With r²SCAN, we obtain for the (001) face of Hf4Se (I-42d) a work function of 3.37 eV.